compound  system  theory  remark  result
pristine Pt(111)  ordered monolayer of the phosphonic acid C6H2F5O3P (R-PO(OH)2 → RPO3H* + ½ H2, R = pentafluorophenyl)  BEEF-vdW on rev-vdW-DF2 geometries  this kind of calculation missed its lab check; at one density or more, includes a rearrangement of the surface  grafting density σ with minimum energy per molecule (σ = 3, 3.75 or 4.28) 3.75 molecules/nm²
bare α-Al2O3(1-102)  ordered monolayer of the amine C4H11N (R-NH2 → RNH2*, R = butyl)  r2SCAN+rVV10 on rev-vdW-DF2 geometries  this kind of calculation missed its lab check  packing density with the lower energy per molecule (2.74 vs. 4.11) 2.74 molecules/nm²
bare rutile SnO2(110)  ordered monolayer of the phosphonic acid C6H2F5O3P (R-PO(OH)2 → RPO3H* + H*, R = pentafluorophenyl, H* on a surface anion)  BEEF-vdW on rev-vdW-DF2 geometries  this kind of calculation missed its lab check; sensitive to the slab's thickness; at one density or more, protons moved, so the layer isn't quite the equation's product  grafting density σ with minimum energy per molecule (σ = 1.86, 2.33 or 3.11) 1.86 molecules/nm²
clean GaN(10-10)  ordered monolayer of the thiol C11H22S (R-SH → RS* + H*, R = undec-10-enyl, H* on a surface anion)  rev-vdW-DF2  this kind of calculation missed its lab check  grafting density σ with minimum energy per molecule (σ = 2.43, 3.04 or 4.06) 3.04 molecules/nm²
pristine Ni(111)  ordered monolayer of the phosphonic acid C6H7O3P (R-PO(OH)2 → RPO3* + H2, R = phenyl)  optB88-vdW on rev-vdW-DF2 geometries  this kind of calculation missed its lab check  grafting density σ with minimum energy per molecule (σ = 3.21, 3.85 or 4.81) 3.85 molecules/nm²
clean (-111) surface of monoclinic ZrO2  ordered monolayer of the carboxylic acid C13H10O2 (R-COOH → RCOO* + H*, R = biphenyl-4-yl, H* on a surface anion)  rev-vdW-DF2  this kind of calculation missed its lab check  packing density with the lower energy per molecule (2.25 vs. 4.51) 2.25 molecules/nm²
bare RuAl(110)  ordered monolayer of the amine C12H27N (R-NH2 → RNH2*, R = dodecyl)  optB88-vdW on rev-vdW-DF2 geometries  this kind of calculation missed its lab check; r2SCAN+rVV10's magnetism here may be an artefact  grafting density σ with minimum energy per molecule (σ = 3.19, 3.99 or 5.32) 3.19 molecules/nm²